DFT results

transition-state theory on r²SCAN+rVV10 with RPBE's prefactor predicts that a Co adatom on Ni(111) (remark: this method missed its lab check on barriers; only a scale, as the barrier is under 3 kT) has a single-path hopping rate in the most favourable direction at 25 °C of 1.6e+11 s⁻¹, a single-path hopping rate in the most favourable direction at 100 °C of 2.7e+11 s⁻¹, a single-path hopping rate in the most favourable direction at 250 °C of 5.1e+11 s⁻¹ and a single-path hopping rate in the most favourable direction at 400 °C of 7.2e+11 s⁻¹.
HSE06 ΔSCF on r²SCAN geometries gives a Ga atom (with a share of the trapped electrons; neighbours O at 1.84, 1.88 and 1.97 Å; nearest metal Zn at 2.52 Å; 1.47 Å from the defect) at an O vacancy (charge 0; the missing O was bonded to 1 Ga and 2 Zn; nearest metals Ga at 1.5 Å, Zn at 1.7 Å, Zn at 1.9 Å, Ga at 2.7 Å and Ga at 2.7 Å) in a-InGaZnO<sub>4</sub> obtained at a quenching rate of 270 K ps⁻¹ (remark: not checked against measurements; a learned potential made the glass; includes a lasting rearrangement of the glass) a Ga 2p binding energy relative to the average for gallium in the defect-free film of -0.21 eV.
DFT-HSE06 predicts that an oxygen divacancy in alpha-quartz SiO<sub>2</sub> in P3<sub>2</sub>21, #154 (charge -1, spin 1/2, about C2 symmetry, nucleus: O with 2 Si at 1.59 to 1.68 Å, 1.68 Å from the atom with the most spin, mean of 2 alike) has a ¹⁷O HFC principal value A<sub>ii</sub> (lowest in magnitude) of 2.76 MHz, an intermediate-magnitude principal value of the ¹⁷O hyperfine tensor of 5.75 MHz, a ¹⁷O principal hyperfine coupling constant (largest in magnitude) of 6.06 MHz and a core spin-polarisation contribution to A<sub>iso</sub>(¹⁷O) of 0.52 MHz.
r²SCAN+rVV10 predicts that yttrium-doped wurtzite Zn<sub>0.67</sub>Mg<sub>0.33</sub>O (4.17% of the cation sites) with 2.08% compensating cation vacancies (stress-free, single Zn<sub>29</sub>Mg<sub>16</sub>Y<sub>2</sub>O<sub>48</sub> special quasirandom structure, collective polarization reversal through the hexagonal-BN-like intermediate) has a transition-state volume per cation of 22.97 Å³, a c/a ratio at the saddle point of 1.336 and a computed VBM–CBM gap (at the transition state) of 2.09 eV.
r²SCAN + a Boltzmann size-effect model predicts that hcp Pb ((10-10) single crystal, in-plane transport perpendicular to [-12-10], fully diffuse surface scattering (p = 0)) (remark: not checked against measurements; the phonons aren't converged; the lattice has imaginary phonons at 295 K in one or more functionals) has a line resistivity at 295 K (5 nm CD, aspect ratio 1) of 34.2 μΩ-cm, a line resistivity at 295 K (10 nm CD, aspect ratio 1) of 29.8 μΩ-cm and a line resistivity at 295 K (20 nm CD, aspect ratio 1) of 27.3 μΩ-cm.
ωB97X-D3(BJ) gives gas-phase Si<sub>2</sub>H<sub>6</sub> activation by Rh(CH<sub>2</sub>CHCH<sub>2</sub>)(CO)<sub>2</sub> through oxidative addition to yield Rh(CH<sub>2</sub>CHCH<sub>2</sub>)(SiH<sub>3</sub>)<sub>2</sub>(CO)<sub>2</sub> a Δ<sub>r</sub>S(298 K, 1 bar) of -175.2 J/(mol K) and a change in zero-point energy on reaction of 11.4 kJ/mol.
transition-state theory on r²SCAN+rVV10 gives an Mg adatom on Mg(0001) (remark: this method missed its lab check on barriers; only a scale, as the barrier is under 3 kT) a single-path hopping rate in the most favourable direction at 25 °C of 1e+12 s⁻¹, a single-path hopping rate in the most favourable direction at 100 °C of 1.2e+12 s⁻¹, a single-path hopping rate in the most favourable direction at 250 °C of 1.4e+12 s⁻¹ and a single-path hopping rate in the most favourable direction at 400 °C of 1.6e+12 s⁻¹.
RPBE ΔSCF on r²SCAN+rVV10 geometries gives a C atom (in CO; bonded to O, and to 3 Mo of the surface; one of 2 alike) of the adsorbed product of the step Co(C5H5)(CO)* → Co(C5H5)* + CO* (earlier: CoCp(CO)2 dissociates at its bond to CO) on bare Mo(110) surface (surface coverage 0.89 nm⁻²) (remark: not checked against measurements; the product may have lower forms) a C 1s core-level shift relative to C bonded to O and Co in gas-phase CoCp(CO)2, after adding the work function of the adsorbate-free surface of -3.56 eV.
ωB97M-V//ωB97X-D3(BJ) gives the gas-phase ion-pair formation e⁻ + PtMe3(OH) → PtMe3⁺ + OH⁻ + e⁻ (remark: not checked against measurements) a thermochemical onset at 0 K of 7.94 eV.
r²SCAN+rVV10 predicts that S(ads) on bare Ru(0001), atomic adsorption (coverage of 0.99 nm⁻²) has a Bader charge on the adsorbate (net, positive for electron loss) of -0.50 e, an adsorption-induced work function change of 0.03 eV and an absolute net spin population of the adsorbate from Hirshfeld analysis of 0.00 Bohr magnetons.
r²SCAN+rVV10 predicts that Te-substituted Pca2₁ HfO<sub>2</sub>, 3.12% of cation sites (σ = 0, one Hf<sub>31</sub>TeO<sub>64</sub> SQS supercell, coherent polarization reversal with polar/spacer layer exchange) (remark: not checked against measurements) has a polarization switching barrier of 89.5 meV per formula unit, an energy difference between the reversed and initial states at fixed dopant positions of 0.0 meV per formula unit and a switched charge density along c divided by two (P<sub>s</sub>) of 51.8 μC/cm2.
RPBE//rev-vdW-DF2 predicts that the migration of N(CH<sub>3</sub>)<sub>2</sub> from adsorbed Al(N(CH<sub>3</sub>)<sub>2</sub>)(acac) onto the Al/Co-terminated CoAl(110) surface to leave adsorbed Al(acac) (acac: acetylacetonate) has an activation energy from the adsorbed reactant of 0.99 eV.